Calculated properties

When layered hexagonal (held flat) AlN with Ca on 16.7% of the cation sites and Si on 16.7% of the cation sites (clamped to the wurtzite phase's (0001) plane at +2% biaxial strain, one quasi-random Al32Ca8Si8N48 cell) is calculated with r2SCAN+rVV10, the ECN of Al is 3.7, the mean bond length of aluminum atoms is 1.880 Å, the ECN of Ca is 4.6, the mean bond length of calcium atoms is 2.201 Å, the ECN of Si is 3.5 and the mean bond length of silicon atoms is 1.751 Å.
We ran r2SCAN+rVV10 on (Hf, C)-codoped Al₀.₇₅Sc₀.₂₅N in the layered hexagonal structure (buckling fixed at zero, 2.08% cation and 2.08% anion substitution, respectively) (zero pressure, one Al₃₅Sc₁₂HfCN₄₇ SQS) and found that its ECN of Al is 4.6, its mean bond length of aluminum atoms is 1.972 Å, its ECN of Sc is 4.9, its mean bond length of scandium atoms is 2.105 Å, its ECN of Hf is 4.7 and its mean bond length of hafnium atoms is 2.089 Å.